First-principles data

PBEsol (partly with r²SCAN force constants) + T-matrix and Boltzmann transport gives a F-on-C substitution in 4H-silicon carbide (4H polytype, off-center F on the hexagonal C site, charge state +1, free-carrier scattering neglected, defect concentration 1×10²⁰ cm⁻³, directionally averaged) (remark: the same calculation in r2SCAN missed its lab check on dopants that give free carriers; the defect's scattering is probably a little low; from a small supercell, whose images affect the defect strongly; rough, as an atom is too loosely held to be harmonic) a LTC at 300 K with the defect modelled solely by changes in interatomic force constants of 140 W m⁻¹ K⁻¹.